Simulation summary

## bare (111)-oriented copper surface, surface Cu atom (bonded to H and 9 Cu; level with the adsorbate-free surface's top heavy atom; one of 4 alike) beside the adsorbed product of the step H2 → H* + H* (H2 dissociates at a bond to H), surface coverage 1.14 nm⁻²
r²SCAN+rVV10 results
remark: the product may have lower forms
copper–hydrogen bond length: 1.73 Å
d_min(Cu–Cu): 2.51 Å
d_max(Cu–Cu): 2.55 Å